First-principles data

compound  space group  system  method  remark  result
reaction Ru(cymene)(chd)* → Ru(cymene)* + chd* on Ru(0001) precovered with 5.0 O per nm²  -  1.59 nm² cell, chd: 1,3-cyclohexadiene, cymene: p-cymene  harmonic transition-state theory on optB88-vdW//rev-vdW-DF2  the same calculation in rev-vdW-DF2 missed its lab check on clean surfaces' barriers; the barrier may be too high, as the path starts above the reactants' lowest state; the path may rise further; only an estimate, as no saddle converged; may be too fast, as any rise to the separated fragments isn't counted  200 °C forward rate constant, log10(k/s⁻¹) -2.0; 300 °C forward rate constant, log10(k/s⁻¹) 0.6; 400 °C forward rate constant, log10(k/s⁻¹) 2.5
α-cristobalite SiO2(101) with a single-silanol density of 4.9 nm⁻²  -  reaction O-H* + B(OMe)3 → O-B(OMe)2* + MeOH (first ligand exchange), 1.63 nm² supercell  HSE06-D3(BJ)//r²SCAN+rVV10 with a ωB97M-V cluster correction  not checked against measurements  E(pre-reaction complex) − E(surface) − E(gas-phase reactant) -0.94 eV; energy of reaction ΔE_r (reactants and products both separated) -0.44 eV; relative energy of the adsorbed product state before desorption (separated reactants = 0) -0.76 eV; volatile by-product desorption energy 0.32 eV
2H-AlN  -  pair made of substitutional beryllium on the aluminum site and substitutional germanium on the aluminum site, charge -1, spin 1/2, about Cs symmetry, nucleus: Be with 4 N at 1.79 to 1.84 Å, part of the defect, 3.15 Å from the atom with the most spin  HSE06  this charge is never the stable one  ⁹Be isotropic hyperfine interaction constant a -2.79 MHz; axial hyperfine constant (A∥ − a_iso)/2 of the ⁹Be nucleus -0.47 MHz; ⁹Be quadrupole coupling constant 0.05 MHz; Voronoi spin population of the atom 0.013 electrons; s-orbital spin population in the atom's PAW sphere 0.002 electrons; p-orbital spin population in the atom's PAW sphere 0.005 electrons
ZrSi2  Cmcm, no. 63  sodium diffusion via vacancies, Si-site substitution with a V_Si partner, c < a < b setting  PBEsol on r²SCAN geometries  not checked against measurements; activation energies built on it missed their lab check  migration energy along [100] 1.08 eV; upper bound on E_m for in-plane migration in (010) 1.11 eV; E_m (3D), upper bound 2.00 eV; highest transition-state energy among the impurity hops, referenced to the ground-state impurity–vacancy complex 1.08 eV
rutile GeO2  P42/mnm, no. 136  interstitial tungsten (W_i) diffusion, path: the lowest for long-range travel along one line, charge +3  GGA-PBEsol  a rival form or path lies close; the supercell may bias an open shell's anisotropy; not checked against measurements  dE_m/dε for in-plane biaxial strain, (001) plane (ε > 0 in tension) -121 meV/%; (∂E_m/∂ε)_min over orientations, uniaxial stress along [100], tension positive -57 meV/%; highest change in migration barrier per unit tensile strain over all orientations, uniaxial stress along [100] -4 meV/%
O_i at the (100) 180° domain wall in Pca2₁ HfO2  -  tetragonal mode flipped across the wall, polar layers aligned, charge state -2, fractional position (0, 0, 0.5) in the non-polar parent cell, 1 defect per 51 Å² of wall  r²SCAN+rVV10  not checked against measurements; the interstitial leaves its cage as the wall passes; the defect changes its form as the wall passes; uncorrected for its images' field, which can attract the wall  abs(E_domain 1 − E_domain 2) of the defect 0.001 eV
CHOH adsorbed on a (211) iridium surface already carrying 1.6 acetylacetonate groups per square nanometer  -  1.82 nm² cell, acac: acetylacetonate  RPBE//rev-vdW-DF2  the same calculation in rev-vdW-DF2 missed its lab check on clean surfaces; the layer has a lower arrangement that the search missed; the search may have missed a lower arrangement of the layer; the clean surface's cell may differ in width  ΔΔE_ads vs. clean surface (positive = weaker binding) 0.03 eV
gas-phase dissociation ScCl2(OSiMe3) → ScCl2 + OSiMe3  -  -  B2GP-PLYP-D3(BJ)//ωB97X-D3(BJ)  not checked against measurements  bond dissociation energy at 0 K 6.11 eV